Crystal	System	Theory	Remark	Energy of the transition state relative to the gas-phase reactant [eV]
the reaction HCOOH* → COOH* + H* on Rh(111) precovered with 6.0 Cl per nm²	1.01 nm² cell	rev-vdW-DF2	this method missed its lab check on clean surfaces' barriers; any barrier to entering the layer is left out	-0.17